As1 Nb1 P1 Ta1 (space group #44), +1% biaxial strain in the (100) plane
functional: SevenNet-0 (machine-learned potential)
average volume per atom: 17 Å³/atom

Ge1 Mg1 N4 Si1 Sn1 (space group #8), +1% biaxial strain in the (001) plane
functional: PET-OMAD-S (machine-learned potential)
average volume per atom: 13 Å³/atom

Bi1 F6 Zn1 (space group #148)
functional: PET-MAD-S 1.6 (machine-learned potential)
remark: doubtful: it relaxed to a cell whose proportions differ from the given one's by over 8%
average volume per atom: 15 Å³/atom

Ca1 Co4 O8 (space group #166)
functional: PBEsol
average volume per atom: 11 Å³/atom